Calculated properties

Compound & Symmetry & Case & Functional & Computed bandgap [eV] \\
\hline
(11$\bar{2}$0)-oriented Ni$_{2}$AuSn$_{4}$ surface & R$\bar{3}$m, rhombohedral & 8.4 Å thick & r2SCAN+rVV10 & 0.00 \\
V$_{5}$Al$_{4}$ & I4/mmm, tetragonal & - & HSE06 & 0.00 \\
ScInS2 & P63/mmc & (11-20) surface, 5.5 Å film & HSE06 & 1.89 \\
(100)-oriented Ta$_{5}$Mo surface & C2/m, monoclinic & 19.6 Å thick & HSE12 & 0.00 \\
(100)-oriented CaMgAuAl surface & C2/m, monoclinic & 10.3 Å thick & HSE06 & 0.00 \\
NbAu$_{2}$ & P6/mmm, hexagonal & - & HISS & 0.00 \\
(100)-oriented Ti$_{2}$Co$_{2}$Pd surface & P4/mbm, tetragonal & 13.5 Å thick & HSE06 & 0.00 \\
Zn2GeTe4 & C2 & - & MS0 & 0.34 \\